r²SCAN+rVV10 gives the etch step (*O)SiCl3 + HCl(g) + H2O(g) → *OH + H2O(g) + SiCl4(g) (HCl breaking the last Si-O back bond, with H2O as the proton's relay; once the site has reacted with 2 HCl) on hydroxylated (101) face of α-cristobalite (SiO₂) bearing 4.9 Q³ silanols per nm² (periodic slab with a lateral area of 1.63 nm²) (remark: not checked against measurements; a proton is already shared or passed in the adsorbed state; other bonds change too) a co-adsorption energy of the two reactant molecules (negative if bound) of -1.42 eV.
r²SCAN ΔSCF gives a Ga atom (neighbours O at 1.89, 1.91, 1.92, 1.99 and 2.10 Å; nearest metal Zn at 2.73 Å; 3.94 Å from the defect) at an O vacancy (charge +2; the missing O was bonded to 2 Ga and 1 Zn; nearest metals Ga at 1.9 Å, Ga at 2.0 Å, Zn at 2.0 Å, Zn at 3.2 Å and Ga at 3.3 Å) in Ga-Zn-O in the amorphous phase (Ga:Zn at. ratio 2:1) (remark: not checked against measurements; a learned potential made the glass; includes a lasting rearrangement of the glass; without the cell's charged background, about 0.2 eV higher per unit of positive charge) a ΔBE(Ga 2p) relative to the Ga mean in the defect-free film of 0.15 eV.
DFT-r2SCAN predicts that an In atom (bonded to 6 O; to 5 O without the defect; 2.84 Å from the defect) at two interstitial H from a split H2 (charge 0; as one H on metal and a hydroxyl; the metals nearest to either H are In at 1.8 Å, Ga at 2.6 Å, In at 2.7 Å, In at 2.7 Å and In at 2.8 Å) in In-Ga-O in the amorphous phase (In:Ga at. ratio 2:1) (remark: not checked against measurements; a learned potential made the glass; with the core hole its sign may differ) has an In 1s binding energy shift in the initial-state approximation, relative to the In mean in the pristine film of 0.03 eV and a defect-induced initial-state shift in the In 1s binding energy of the same atom of 0.00 eV.
DFT-PBEsol predicts that Zn at the Rh(111)/α-quartz SiO₂(0001) coincidence interface with O-terminated SiO₂ (one impurity atom per 0.81 nm², near-coincidence match of 13:4 surface cells, in-plane rotation 13.9°, misfit accommodated by straining SiO₂ -1.5% and -1.5%) (remark: not checked against measurements; an idealized interface, with no sites tried inside the SiO2) has an impurity segregation energy from substitutional solution in bulk rhodium, energetically most favourable site (negative if bound) of -0.95 eV.
PBEsol on rescaled r²SCAN geometries predicts that an unsupported (112) film with a thickness of 2.35 nm, made of tetragonal Al₃Hf (I4/mmm) (Al3Ti-type (D0₂₂), 10 atomic layers, at 300 K, current direction [11-1]) (remark: not checked against measurements) has a ballistic conductance per width G/W at -0.2 eV relative to the Fermi level of 11.1 G₀/nm, a ballistic conductance per width G/W at -0.1 eV relative to the Fermi level of 10.7 G₀/nm, a ballistic conductance per width G/W at +0.1 eV relative to the Fermi level of 10.2 G₀/nm and a ballistic conductance per width G/W at +0.2 eV relative to the Fermi level of 9.09 G₀/nm.
DFT-r2SCAN predicts that an O atom (bonded to 3 Ga; 3.32 Å from the defect) at interstitial H (charge -1; as a hydroxyl; nearest metals Ga at 2.4 Å, Ga at 2.5 Å, Ga at 2.5 Å, Ga at 2.7 Å and Ga at 2.8 Å) in amorphous In-Ga oxide (In:Ga = 1:5) (remark: not checked against measurements; a learned potential made the glass; metals trap two of the electrons, and in HSE06 such forms are almost never as stable as charge +1; without the cell's charged background, about 0.2 eV higher per unit of positive charge; with the core hole its sign may differ) has an O 1s binding energy shift in the initial-state approximation, relative to the O mean in the pristine film of -0.19 eV and a defect-induced initial-state shift in the O 1s binding energy of the same atom of -0.06 eV.
DFT-r2SCAN gives an O atom (bonded to 2 In and 2 Ga; 3.28 Å from the defect) at an O vacancy (charge 0; the missing O was bonded to 1 In and 2 Zn; nearest metals Zn at 1.8 Å, In at 1.8 Å, Zn at 1.8 Å, In at 3.4 Å and In at 3.4 Å) in amorphous mixed oxide of indium, gallium and zinc in the atomic proportions 1:3:2 (remark: not checked against measurements; a learned potential made the glass; with the core hole its sign may differ) an O 1s binding energy shift in the initial-state approximation, relative to the O mean in the pristine film of 0.45 eV and a defect-induced initial-state shift in the O 1s binding energy of the same atom of -0.12 eV.
r²SCAN + T-matrix and Boltzmann transport gives B on Ga's site in ZnInGaO4 (R3m) (ordered model, charge +2, B relaxed off the site, no free-carrier scattering, 1e20 defects/cm³) (remark: this method missed its lab check on dopants that give free carriers; the defect's scattering is probably a little low; the real, disordered material conducts heat much less well) a phonon thermal conductivity parallel to the c-axis at T = 300 K of 13.2 W/(m K).
DD-r²SCAN predicts that a C(N)-Be(B) pair in c-BN (ground-state configuration in each charge state) (remark: not checked against measurements) has a lowest principal elastic dipole moment at charge 0 (positive sign: defect expands the lattice) of 7.0 eV, an intermediate eigenvalue of the elastic dipole tensor in charge state 0 (positive for lattice expansion) of 15.7 eV and a highest principal component of the elastic dipole tensor, P_max (charge state 0, positive for expansion of the host) of 15.7 eV.
DFT-r2SCAN gives an Au atom occupying an W site in amorphous W₃₆Si₁₄N₅₀ (average over sites) (remark: not checked against measurements; a learned potential made the glass; some hops differ from the host atom's; only 2 sites gave a value; sites were chosen for an easy hop of the host's atom) a binding energy to a neighboring W vacancy (positive = attractive) of 0.84 eV.
r²SCAN+rVV10 gives the band of the rock of NH2 bonded to Si (3 modes per cell) at the reacting site before the step N-H* + HfCp(NMe2)3 → N-Hf(C5H5)(NMe2)2* + HNMe2 on β-Si3N4(0001) with 6.0 NH2 and 6.0 NH per nm² (1.5 nm² cell) (remark: not checked against measurements) an IIR per cell (E ⊥ surface) of 4.3 km/mol.
HSE06 on r²SCAN geometries predicts that an O atom (neighbours Zn at 1.93 Å (which has 4 O), Zn at 2.03 Å (3 O), Zn at 2.03 Å (4 O), Zn at 2.08 Å (5 O); 3.26 Å from the defect) at an O vacancy holding one H (charge -1; as H on metal; the missing O was bonded to 1 In, 1 Ga and 2 Zn; nearest metals Zn at 1.6 Å, Zn at 1.8 Å, Ga at 2.2 Å, In at 2.3 Å and Zn at 2.6 Å) in amorphous In-Ga-Zn oxide (In:Ga:Zn = 1:3:6) (remark: such values missed their lab check; a learned potential made the glass; it may ionize in a larger cell; metals trap two of the electrons, and in HSE06 such forms are almost never as stable as charge +1) has a ¹⁷O quadrupole coupling constant (C_Q) of 3.18 MHz and an asymmetry ηQ of the quadrupole coupling tensor of 0.57.